Computed values

## Ta2NbMo8 [C2/m]
PBEsol results
remark: without LO-TO splitting
top optical phonon: 263 cm-1